Simulation summary

[r²SCAN] gallium nitride (GaN), complex formed by Ca incorporated on the Ga sublattice and Si incorporated on the Ga sublattice, charge state 0 (remark: such values missed their lab check, which had only other elements): defect-induced change in the 2p binding energy of one gallium atom 2.7 Å from the center of the defect (initial-state model, relative to the perfect crystal) = 0.11 eV, defect-induced change in the 2p binding energy of one gallium atom 4.1 Å from the center of the defect (initial-state model, relative to the perfect crystal) = 0.24 eV, mean initial-state Ga 2p binding energy shift of 3 atoms at 4.2 Å from the defect centre, relative to the pristine crystal = 0.25 eV, defect-induced change in the 2p binding energy of one gallium atom 4.8 Å from the center of the defect (initial-state model, relative to the perfect crystal) = 0.17 eV
[r²SCAN] CuAu-type GaInAs2, complex formed by Be incorporated on the Ga sublattice and S incorporated on the As sublattice, q = 0, mostly random alloy modeled by alternating In/Ga (001) layers (remark: such values missed their lab check, which had only other elements; one k-point can split like atoms by about 0.3 eV): defect-induced change in the 2p binding energy of one gallium atom 3.2 Å from the center of the defect (initial-state model, relative to the perfect crystal) = 0.45 eV, mean initial-state In 3d binding energy shift of 2 atoms at 3.2 Å from the defect centre, relative to the pristine crystal = 0.45 eV, mean initial-state In 3d binding energy shift of 4 atoms at 4.3 Å from the defect centre, relative to the pristine crystal = -0.07 eV, mean initial-state Ga 2p binding energy shift of 2 atoms at 4.3 Å from the defect centre, relative to the pristine crystal = -0.05 eV
[r²SCAN] gallium arsenide (GaAs), complex formed by Zn incorporated on the Ga sublattice and H at an interstitial site, charge state 0 (remark: such values missed their lab check, which had only other elements; one k-point can split like atoms by about 0.3 eV): mean initial-state Ga 2p binding energy shift of 3 atoms at 3.8 Å from the defect centre, relative to the pristine crystal = 0.05 eV, mean initial-state Ga 2p binding energy shift of 4 atoms at 4.0 Å from the defect centre, relative to the pristine crystal = -0.04 eV, defect-induced change in the 2p binding energy of one gallium atom 4.3 Å from the center of the defect (initial-state model, relative to the perfect crystal) = -0.07 eV, mean initial-state Ga 2p binding energy shift of 2 atoms at 4.4 Å from the defect centre, relative to the pristine crystal = -0.08 eV
[r²SCAN] β-gallium oxide, Ag incorporated on the Ga sublattice, q = +2, 6-fold coordinated Ga site, host Ga–O bond lengths 1.94–2.07 Å (remark: such values missed their lab check, which had only other elements): mean initial-state Ga 2p binding energy shift of 4 atoms at 3.1 Å from the defect centre, relative to the pristine crystal = 0.81 eV, mean Ga 2p BE shift vs. defect-free bulk in the initial-state approximation (3 atoms 3.4 Å from the defect centre, lower-valued of 2 groups at this distance) = 0.74 eV, initial-state Ga 2p core-level binding energy shift relative to the pristine crystal, averaged over 2 atoms at 3.4 Å from the defect center (higher value of 2 inequivalent site types at that distance) = 0.82 eV